Simulation summary

GGA-PBEsol predicts that MnFe₃Co₃ (Fmm2, orthorhombic) has a D(E) averaged from about 0.2 eV below to about 0.2 eV above EF of 1.190 states/eV per atom, a spin polarisation of the electronic states near the Fermi level of -19.39 %, a Voigt–Reuss–Hill shear modulus of 93.68 GPa, an E_Hill of 245.4 GPa, a maximum spin magnetic moment on a single atom of 2.584 Bohr magnetons and a Voigt-Reuss-Hill Poisson ratio ν_VRH of 0.310.

GGA-PBEsol gives SnGe₂STe₂ (P3̄m1, trigonal) (under 1 GPa pressure) (remark: doubtful) a D(E) averaged from about 0.2 eV below to about 0.2 eV above EF of 0.039 states/eV per atom.

AM05 gives Y₃PdIn₅ (P6̄2m, hexagonal) (under uniaxial strain of +1.5% in the [11̄00] direction, other dimensions fixed) a D(E) averaged from about 0.2 eV below to about 0.2 eV above EF of 0.343 states/eV per atom.

r2SCAN+D3(BJ) predicts that HfSnS₂Te₂ (P3̄m1, trigonal) (+2% equibiaxial strain in (0001), other strain components zero) has a D(E) averaged from about 0.2 eV below to about 0.2 eV above EF of 0.155 states/eV per atom and an average in-plane stress (σxx + σyy)/2 (tensile > 0) of 2.275 GPa.

GGA-PBEsol gives Sr₂Mn₂OSe₂F₂ (I4/mmm, tetragonal) (spin-restricted) a D(E) averaged from about 0.2 eV below to about 0.2 eV above EF of 0.850 states/eV per atom and an energy difference ΔE with respect to the ferromagnetically initialised state of 663.4 meV per Mn atom.

r²SCAN predicts that CoFe₆ (R3̄m, rhombohedral) (in the CoCu₆ lattice) has a D(E) averaged from about 0.2 eV below to about 0.2 eV above EF of 0.797 states/eV per atom, a spin polarisation of the electronic states near the Fermi level of -68.31 % and a maximum spin magnetic moment on a single atom of 2.762 Bohr magnetons.

r²SCAN gives SnReSe₄ (P2/m, monoclinic) a D(E) averaged from about 0.2 eV below to about 0.2 eV above EF of 0.485 states/eV per atom, a spin polarisation of the electronic states near the Fermi level of 5.65 % and a maximum spin magnetic moment on a single atom of 1.798 Bohr magnetons.

HSE12 gives Ca2Pd2Zn (Immm) (+3.6% shear strain between [010] and [100]) a D(E) averaged from about 0.2 eV below to about 0.2 eV above EF of 0.305 states/eV per atom, a strain energy Es of 3.207 meV/atom and a shear component of the stress tensor of 1.306 GPa.